crystal & space group & system & functional & γ_surf [J/m^2] \\
\hline
(010) ordered Cd0.75Zn0.25Te surface & Cm & 11.3 Å film & DFT-PBEsol & 0.24 \\
VSb2 (vanadium diantimonide) & I4/mcm & (101) surface plane, 10.5 Å film & PET-OMat-S (machine-learned potential) & 0.66 \\